Calculated properties

PET-OMAD-S (machine-learned potential) gives orthorhombic MgGa$_2$GeN$_4$ (Pmm2, No. 25) (using the MgGa$_2$SnN$_4$ cell parameters) an incompressibility of 109 GPa.
optPBE-vdW predicts that hexagonal SrLiP (P6$_3$/mmc, No. 194) (using the SrLiAs cell parameters) has an incompressibility of 33 GPa.
DFT-PBEsol predicts that monoclinic YSc$_2$InN$_4$ (Cm, No. 8) has an incompressibility of 187 GPa.
PET-OMat-S (machine-learned potential) gives orthorhombic YZn$_3$Al$_2$ (Cmmm, No. 65) an incompressibility of 76 GPa.
PET-OMat-S (machine-learned potential) gives orthorhombic TaRh$_5$ (Cmmm, No. 65) an incompressibility of 242 GPa.
MACE-MPA-0 (machine-learned potential) gives tetragonal Sc$_2$LiCu$_2$ (I4/mmm, No. 139) (using the Sc$_2$PtCu$_2$ cell parameters) an incompressibility of 73 GPa.
DFT-PBEsol predicts that tetragonal ZrGa$_3$ (I4/mmm, No. 139) has an incompressibility of 111 GPa.
PET-OMAD-S (machine-learned potential) gives rhombohedral HfNb$_2$WC$_4$ (R3m, No. 160) an incompressibility of 280 GPa.
SevenNet-0 (machine-learned potential) gives monoclinic CoPt$_2$Ni$_8$ (C2/m, No. 12) an incompressibility of 279 GPa.
SevenNet-l3i5 (machine-learned potential) predicts that tetragonal CaAgS$_2$ (P4/mmm, No. 123) has an incompressibility of 70 GPa.
EAM (force field) predicts that tetragonal PtCu$_8$ (I4/mmm, No. 139) has an incompressibility of 130 GPa.
MACE-MPA-0 (machine-learned potential) predicts that rhombohedral IrCo$_2$PtAl$_4$ (R$\bar{3}$m, No. 166) has an incompressibility of 194 GPa.
DFT-PBEsol gives rhombohedral CsBiS$_2$ (R3m, No. 160) an incompressibility of 40 GPa.
DFT-r2SCAN gives cubic Mo$_4$CoRh (F$\bar{4}$3m, No. 216) (using the Cr$_4$CoRh cell parameters) an incompressibility of 640 GPa.
MACE-MPA-0 (machine-learned potential) gives ZrTa3C3Si (R3m) an incompressibility of 226 GPa.
DFT-r2SCAN predicts that MgZn3S4 (P-43m) has an incompressibility of 73 GPa.
DFT-PBEsol predicts that Ni$_{2}$TaHg (#123) has an incompressibility of 165 GPa.
MACE-MPA-0 (machine-learned potential) gives rhombohedral Co$_2$Cu$_5$Al (R$\bar{3}$m, No. 166) an incompressibility of 140 GPa.
DFT-PBEsol gives rhombohedral Ca$_4$As$_2$HBr (R$\bar{3}$m, No. 166) an incompressibility of 32 GPa.
PET-OMAD-S (machine-learned potential) predicts that trigonal Sb$_2$AlNAs$_2$ (P$\bar{3}$m1, No. 164) has an incompressibility of 92 GPa.
PET-OMat-S (machine-learned potential) predicts that trigonal CoAuSn$_2$ (P$\bar{3}$m1, No. 164) has an incompressibility of 94 GPa.
DFT-r2SCAN gives Ti3VRh4 (I4/mmm) (remark: doubtful) an incompressibility of 205 GPa.
PET-OMat-S (machine-learned potential) gives MoCr3B4 (Pm) an incompressibility of 278 GPa.
PET-OMat-S (machine-learned potential) gives tetragonal Co$_4$CuAl$_5$ (P4/mmm, No. 123) an incompressibility of 159 GPa.
DFT-PBEsol predicts that Rh7Al (Fm-3m) has an incompressibility of 274 GPa.
DFT-PBEsol gives hexagonal Ta$_6$FeSb$_2$ (P$\bar{6}$2m, No. 189) an incompressibility of 197 GPa.
PET-OMat-S (machine-learned potential) gives Co3Zn2Sn (P-3m1) an incompressibility of 155 GPa.
Stillinger-Weber (force field) predicts that trigonal Cd$_3$Zn$_5$S$_6$Se$_2$ (P3m1, No. 156) has an incompressibility of 78 GPa.
EAM (force field) predicts that tetragonal Co$_2$CuAl$_4$ (I4/mmm, No. 139) has an incompressibility of 92 GPa.
PET-OMat-S (machine-learned potential) gives rhombohedral Fe$_6$InSi (R$\bar{3}$m, No. 166) an incompressibility of 129 GPa.
DFT-r2SCAN gives monoclinic Hf$_{10}$PdPt (C2/m, No. 12) (using the Ti$_{10}$PdPt cell parameters) an incompressibility of 259 GPa.
PET-OMat-S (machine-learned potential) predicts that tetragonal V$_3$Pt$_5$ (P4/mmm, No. 123) has an incompressibility of 220 GPa.